[rev-vdW-DF2] NbTe2IBr [P-1]: volume = 31.8 Å³/atom